Computed values

amorphous multicomponent oxide with In, Ga and Zn cations in a mole ratio of 1:3:6, Zn atom (bonded to 4 O; 2.65 Å from the defect) at interstitial H (charge +1; as a hydroxyl; nearest metals Zn at 2.3 Å, Zn at 2.4 Å, Ga at 2.5 Å, Zn at 2.6 Å and Ga at 2.7 Å) by r²SCAN (remark: not checked against measurements; a learned potential made the glass; without the cell's charged background, about 0.2 eV higher per unit of positive charge; with the core hole its sign may differ) → initial-state Zn 1s core-level binding energy shift relative to the Zn average in the defect-free film -0.17 eV, initial-state Zn 1s core-level binding energy shift relative to the same atom in the defect-free structure 0.12 eV
non-crystalline In-Zn oxide of metal composition In:Zn = 1:3, Zn atom (bonded to 5 O; 3.93 Å from the defect) at interstitial H (charge +1; as a hydroxyl; nearest metals Zn at 2.2 Å, Zn at 2.3 Å, Zn at 2.5 Å, Zn at 2.7 Å and Zn at 2.7 Å) by r²SCAN (remark: not checked against measurements; a learned potential made the glass; without the cell's charged background, about 0.2 eV higher per unit of positive charge; with the core hole its sign may differ) → initial-state Zn 1s core-level binding energy shift relative to the Zn average in the defect-free film -0.28 eV, initial-state Zn 1s core-level binding energy shift relative to the same atom in the defect-free structure 0.14 eV
non-crystalline In-Zn oxide of metal composition In:Zn = 1:5, Zn atom (bonded to 5 O; 3.95 Å from the defect) at an O vacancy holding one H (charge -1; as H on metal; the missing O was bonded to 1 In and 3 Zn; nearest metals Zn at 1.9 Å, Zn at 2.0 Å, Zn at 2.1 Å, In at 2.6 Å and Zn at 3.1 Å) by r²SCAN (remark: not checked against measurements; a learned potential made the glass; metals trap two of the electrons, and in HSE06 such forms are almost never as stable as charge +1; without the cell's charged background, about 0.2 eV higher per unit of positive charge; with the core hole its sign may differ) → initial-state Zn 1s core-level binding energy shift relative to the Zn average in the defect-free film -0.51 eV, initial-state Zn 1s core-level binding energy shift relative to the same atom in the defect-free structure -0.10 eV
non-crystalline In-Zn oxide of metal composition In:Zn = 1:2, Zn atom (bonded to 4 O; 3.31 Å from the defect) at an O vacancy with one H 2.9 Å away (charge -1; as H on metal; the missing O was bonded to 4 Zn; the metals nearest to the vacant site are Zn at 1.5 Å, Zn at 1.6 Å, Zn at 1.8 Å, Zn at 2.3 Å and Zn at 3.2 Å) by r²SCAN (remark: not checked against measurements; a learned potential made the glass; it may ionize in a larger cell; metals trap two of the electrons, and in HSE06 such forms are almost never as stable as charge +1; without the cell's charged background, about 0.2 eV higher per unit of positive charge; with the core hole its sign may differ) → initial-state Zn 1s core-level binding energy shift relative to the Zn average in the defect-free film -0.07 eV, initial-state Zn 1s core-level binding energy shift relative to the same atom in the defect-free structure 0.09 eV
amorphous multicomponent oxide with In, Ga and Zn cations in a mole ratio of 1:1:2, Zn atom (bonded to 4 O; 3.67 Å from the defect) at an O vacancy (charge 0; the missing O was bonded to 2 In and 1 Ga; nearest metals Ga at 1.5 Å, In at 1.7 Å, In at 2.2 Å, Ga at 3.3 Å and Ga at 3.5 Å) by r²SCAN (remark: not checked against measurements; a learned potential made the glass; with the core hole its sign may differ) → initial-state Zn 1s core-level binding energy shift relative to the Zn average in the defect-free film 0.70 eV, initial-state Zn 1s core-level binding energy shift relative to the same atom in the defect-free structure 0.02 eV
non-crystalline Ga-Zn oxide of metal composition Ga:Zn = 1:5, Zn atom (bonded to 3 O; to 4 O without the defect; 1.90 Å from the defect) at an O vacancy (charge 0; the missing O was bonded to 4 Zn; nearest metals Zn at 1.5 Å, Zn at 1.8 Å, Zn at 1.9 Å, Zn at 2.5 Å and Zn at 3.3 Å) by r²SCAN (remark: not checked against measurements; a learned potential made the glass; with the core hole its sign may differ) → initial-state Zn 1s core-level binding energy shift relative to the Zn average in the defect-free film 0.96 eV, initial-state Zn 1s core-level binding energy shift relative to the same atom in the defect-free structure 0.74 eV
amorphous multicomponent oxide with In, Ga and Zn cations in a mole ratio of 2:1:3, Zn atom (bonded to 5 O; 3.65 Å from the defect) at interstitial H (charge -1; as H on metal; nearest metals Zn at 1.7 Å, Zn at 1.9 Å, Zn at 2.5 Å, Zn at 2.8 Å and Zn at 3.1 Å) by r²SCAN (remark: not checked against measurements; a learned potential made the glass; usually not the lowest form at this charge; includes a lasting rearrangement of the glass; without the cell's charged background, about 0.2 eV higher per unit of positive charge; with the core hole its sign may differ) → initial-state Zn 1s core-level binding energy shift relative to the Zn average in the defect-free film 0.27 eV, initial-state Zn 1s core-level binding energy shift relative to the same atom in the defect-free structure -0.14 eV
non-crystalline In-Zn oxide of metal composition In:Zn = 2:1, Zn atom (bonded to 4 O; 3.60 Å from the defect) at interstitial H (charge -1; as a hydroxyl; nearest metals Zn at 2.1 Å, Zn at 2.4 Å, In at 2.7 Å, In at 2.8 Å and In at 2.9 Å) by r²SCAN (remark: not checked against measurements; a learned potential made the glass; it may ionize in a larger cell; metals trap two of the electrons, and in HSE06 such forms are almost never as stable as charge +1; without the cell's charged background, about 0.2 eV higher per unit of positive charge; with the core hole its sign may differ) → initial-state Zn 1s core-level binding energy shift relative to the Zn average in the defect-free film 0.06 eV, initial-state Zn 1s core-level binding energy shift relative to the same atom in the defect-free structure 0.08 eV